## α-Al2O3 in R-3c, rhombohedral, carbon-for-aluminum substitution neighboring a vacant aluminum site, charge 0, spin 1, about C1 symmetry, nucleus: O with 4 Al at 1.86 to 2.04 Å, 6.26 Å from the atom with the most spin
r2SCAN on HSE06 geometries results
remark: the ground state is unsure; in a test radical the isotropic part was over 25% off the all-electron value
a_iso(¹⁷O): -14.8 MHz
axial component of the ¹⁷O hyperfine tensor, (A∥ − A_iso)/2: -11.2 MHz

## parallel bilayer of HfS2 on H-MoTe2 in AbA CaB stacking, site letters run upward, cations lowercase and anions uppercase, layers constrained to equal in-plane lattice constants
DFT (LDA) results
remark: not checked against measurements; rough, as the gap is nearly or fully closed; a negative gap means that bands overlap
calculated band gap: -0.02 eV

## Cl-adsorbed Ni(111) (θ = 4.8 Cl/nm², initially adsorbate-free surface), removal of one surface atom as Ni(g), 0.62 nm² surface cell
r2SCAN+rVV10 results
remark: not checked against measurements; an upper bound; its electronic state is in doubt
removal energy at the easiest site found, with any ligands taken from the surface: 5.94 eV

## COS on TiN(111) with surface NH groups at full coverage in the next nitrogen lattice positions, associative (non-dissociative) adsorption at 1.08 nm⁻²
vdW-DF2 results
remark: not checked against measurements; an idealized termination; at best metastable, as a reacted form is lower in r2SCAN+rVV10
ΔE_ads (negative means binding): -0.23 eV

## cyclic surface species [C(C(CH3)2)CHCHC(CH2)CHCH] on Ru(0001)
rev-vdW-DF2 results
closest C(ads)–Ru(surf) contact: 2.10 Å
longest C-C bond length in the adsorbate: 1.52 Å

## Al0.75Sc0.25N (wurtzite), Lu content 12.5% of cation sites, cell and ions relaxed to zero stress, single Al30Sc12Lu6N48 SQS cell
DFT-PBEsol results
longitudinal wave velocity along the c axis at constant electric displacement: 7.29 km s⁻¹

## amorphous In-Zn mixed oxide with a molar In-to-Zn ratio of 5:1, In atom (neighbours O at 2.09, 2.13, 2.18, 2.25 and 2.32 Å; nearest metal Zn at 3.34 Å; 2.73 Å from the defect) at an O vacancy (charge +2; the missing O was bonded to 4 In and 1 Zn; nearest metals Zn at 2.2 Å, In at 2.5 Å, In at 2.6 Å, In at 2.7 Å and In at 2.8 Å)
LAK on r2SCAN geometries results
remark: such values missed their lab check, which had only other elements; a learned potential made the glass; the sign means little, as η is near 1
¹¹⁵In NMR quadrupolar coupling parameter C_Q: 142 MHz
asymmetry parameter η of the electric field gradient tensor: 0.96

## N at the (3 -4 0)/(2 -11 10) Σ75 asymmetric GB (52.2°) of fcc Cu, most stable arrangement found, 2.09 solute atoms per nm²
DFT-r2SCAN results
min. N-Cu interatomic distance, d_min: 1.89 Å
average Bader charge of the N solute atoms: -1.23 e
average volume of the Voronoi polyhedra around the N solute atoms: 8.1 Å3

## cubic BAs, interstitial hydrogen atom, ground-state configuration in each charge state
DD-r2SCAN results
remark: not checked against measurements
lowest principal value of the force dipole tensor at defect charge q = +1, Fermi level at the top of the valence band (positive when it dilates the crystal): 4.3 eV
P_2 (principal elastic dipole components ordered P_1 ≤ P_2 ≤ P_3, positive = expansive), q = +1, E_F = E_VBM: 4.4 eV
largest elastic dipole eigenvalue at charge +1, Fermi energy at the valence-band maximum (positive if the lattice expands): 12.9 eV

## pair of neutral Ti and Sn atoms in vacuum, b = 0 trajectory on the lowest electronic state found, as a function of relative translational energy
scalar-relativistic r2SCAN results
remark: not checked against measurements; r2SCAN's free Ti atom has a configuration that isn't the lowest in CCSD(T)
internuclear separation at closest approach for E = 1 eV: 2.019 Å
internuclear separation at closest approach for E = 3 eV: 1.892 Å
internuclear separation at closest approach for E = 10 eV: 1.663 Å
internuclear separation at closest approach for E = 30 eV: 1.411 Å
internuclear separation at closest approach for E = 100 eV: 1.117 Å

## gas-phase ion-pair formation e⁻ + Ru(Me-amd)(CO)2 → Ru(Me-amd)(CO)⁻ + CO⁺ + e⁻, Me-amd: N,N'-dimethylacetamidinato
PBE0-D3(BJ)//ωB97X-D3(BJ) results
remark: not checked against measurements
reaction threshold energy from thermochemistry at 0 K: 15.47 eV

## the gas-phase reaction Hf(MeCp)(OEt)3 → Hf(MeCp)(OEt)2 + OEt
r2SCAN-D4//PBE0-D3(BJ) results
remark: not checked against measurements
BDE_298: 444.6 kJ mol⁻¹